α-ZnCl₂ (101) surface by r²SCAN => surface energy 0.29 J m-2
SiAs₄Se₈ [F4̄3m, cubic] by r2SCAN+rVV10 => calculated band-gap energy 0.70 eV